First-principles data

When a neutral uranium-site vacancy (V_U) in UAsTe (space group P4/nmm) (24 atoms per supercell, pure elements as reference) is calculated with DFT (PBEsol), the formation energy is 1.48 eV.
When MgCd₂Hg₂S₅ (magnesium cadmium mercury sulfide) (space group Imm2) is calculated with MACE-MPA-0 (machine-learned potential) (remark: without LO-TO splitting), the highest Γ-point phonon frequency is 321 cm^-1.
When a neutral sulfur-site vacancy (V_S) (site 3 of 3) in BeY₃CrS₇ (beryllium yttrium chromium sulfide) (space group P6₃) (24 atoms per supercell, pure elements as reference) is calculated with SevenNet-0 (machine-learned potential) (remark: not the ground state), the formation energy is 2.30 eV.
We ran EV93 on a lanthanum-on-strontium substitution (La_Sr) in Sr₂MgPd₃Ge₄ (strontium magnesium palladium germanide) (space group C222) (site fraction 1/6) and found that its electronic density of states near the Fermi level (within about 0.4 eV) is 0.476 states/eV per atom.
We ran HSE06 hybrid DFT on V4C2PS (space group P-6m2) and found that its calculated energy gap is 0.00 eV.
When the (010) surface of Sr2GdO4 (space group Pbam) (10.0 Å film) is calculated with HSE06 hybrid DFT, the magnetic moment is 0.86 μB/atom.
We ran DFT (PBEsol) on the Pd-Ag-Zn compound PdAgZn₂ (space group P4/mmm) and found that its bulk modulus B is 133 GPa.
When a neutral mercury-site vacancy (V_Hg) (site 1 of 2) in Cd₂HgSeTe₂ (space group P3m1) (periodic cell with 36 atoms) is calculated with r²SCAN+D3(BJ) (remark: doubtful), the total magnetization of the cell is 0.290 μB and the largest local magnetic moment (spin contribution) is 0.060 μB.
When a neutral aluminum-on-zinc antisite defect (Al_Zn) (site 2 of 4) in Mg-Zn-Al compound Mg₃Zn₈Al (space group Cm) (36 atoms per supercell, pure elements as reference) is calculated with rev-vdW-DF2 (remark: doubtful: it includes the strain energy of another functional's geometry), the formation energy is 0.28 eV.
We ran r²SCAN+SOC on a tellurium-on-selenium substitution (Te_Se) in Zr₅Pb₃Se (zirconium lead selenide) (space group P6₃/mcm) (site fraction 1/4) and found that its electronic density of states near the Fermi level (within about 0.4 eV) is 0.469 states/eV per atom.
We ran HSE06 hybrid DFT on a chlorine-on-carbon substitution (Cl_C) (site 2 of 2) in Ti₅C₄N (space group R3̄m) (site fraction 1/16) and found that its substitutional energy is 1.71 eV.
We ran r²SCAN+rVV10 on the Li-Zr-Rh-Sn compound LiZrRhSn (space group F4̄3m) (remark: doubtful) and found that its harmonic mean of the directional hole effective masses is 0.890 m0.